Compound; Space group; Case; experimental value; Method; Result
Sr4SiAs4; No. 121; without spin polarization; -; r²SCAN+rVV10; volume 28.5 Å³ per atom
B-Ta2O5; -; -; "Ta2O5 (rhombic): cohesive energy 7.1745 eV per atom (0 K); Ta2O5 (α, orthorhombic (low)): density 8.3 g/cm³"; DFT (r2SCAN); "density 8.75 g/cm³; energy above competing phases -112 meV/atom; cohesive energy 7.39 eV/atom"
KNaBe2F6; No. 1; -; -; r²SCAN+rVV10; formation energy -3.34 eV per atom
MgPdBe4; No. 216; -; -; r²SCAN+rVV10; calculated band gap 0.00 eV
HfOsBe2; No. 225; -; -; DFT (r2SCAN); formation energy -0.25 eV per atom
CuTlGe2P4; No. 82; -; -; DFT (r2SCAN); "density 5.33 g/cm³; energy above competing phases 50 meV/atom; cohesive energy 3.48 eV/atom"
Rb3(N3)F2; C2/m; -; -; DFT (r2SCAN); net magnetic moment 0.00 μB per atom
FeRhIr4; No. 123; -; -; DFT (r2SCAN); "density 18.62 g/cm³; energy above competing phases 45 meV/atom; cohesive energy 6.48 eV/atom; states at Fermi level 0.86 per eV per atom"
BaAgCoF6; No. 216; -; -; r²SCAN+U; volume 13.7 Å³ per atom
Sr7NiGe; No. 187; -; -; DFT-PBEsol; "density 3.23 g/cm³; states at Fermi level 1.09 per eV per atom"
LaFe6Co6B6; R-3m; -; -; DFT (r2SCAN); "largest atomic moment 2.63 μB; magnetisation 1.12 T; size of the spin polarisation at Fermi level 26 %; lead of parallel spins over the best other order 26 meV per magnetic atom"
RhSe; No. 194; -; -; DFT (r2SCAN); net magnetic moment 0.00 μB per atom